Computed values

Task: estimate the PBEsol on HSE06 geometries result for an Au-for-Sn substitution (Au_Sn) in rutile SnO₂ (space group P4₂/mnm) (charge 0, spin 1/2, about C2h symmetry, nucleus: Sn with 6 O at 2.02 to 2.07 Å, 3.75 Å from the atom with the most spin, mean of 2 alike) (remark: the isotropic part lacks core polarization).
Answer: Fermi contact term of the ¹¹⁹Sn hyperfine interaction -54.8 MHz and ¹¹⁹Sn dipolar hyperfine coupling T (A∥ = a_iso + 2T) -6.58 MHz

Q: What does r2SCAN on HSE06 geometries give for the Sn-Co pair (Sn_Si–Coᵢ) in diamond cubic Si (space group Fd3̄m) (charge +1, spin 1, about C2v symmetry, nucleus: Sn with 4 Si at 2.52 to 2.57 Å and 1 Co at 2.85 Å, part of the defect, 2.85 Å from the atom with the most spin) (remark: rough, as it's sensitive to the k-mesh; the isotropic part lacks core polarization)?
A: The Fermi contact term of the ¹¹⁹Sn hyperfine interaction is -23.2 MHz and the ¹¹⁹Sn dipolar hyperfine coupling T (A∥ = a_iso + 2T) is -2.00 MHz.